DFT results

crystal	symmetry	theory	remark	ΔH_f [eV/atom]
rhombohedral CsLaTl2I6	#146	SCAN	doubtful: it includes the strain energy of another functional's geometry	-1.5